monoclinic HfO2(001) sandwiched between Ti3AlC(001) electrodes, Al atom (bonded to 8 Ti at 2.66 to 2.78 Å and 1 La at 3.31 Å; bonded to the added La; 0.4 Å into the electrode from the electrode's outer plane) at La on Hf's site (2.8 Å into the monoclinic HfO2(001) from the electrode's outer plane) in a stack by r2SCAN ΔSCF (remark: atoms' shifts narrowly missed their lab check; one small model of the interface; the stack's own moments are left out) -> Al 2p BE (vs. EF, calibrated to one measured line) 71.41 eV
W(110)/a-Al2O3/W(110) MIM structure with 6.2 added oxygen atoms per nm², Al atom (bonded to 5 O at 1.82 to 2.02 Å; 4.6 Å into the amorphous Al2O3 from the electrode's outer plane) in a stack by LAK ΔSCF on r2SCAN geometries (remark: atoms' shifts narrowly missed their lab check; one small model of the interface; the stack has a lower, rebuilt form; the oxide's binding energies are probably too high) -> Al 2p BE (vs. EF, calibrated to one measured line) 76.12 eV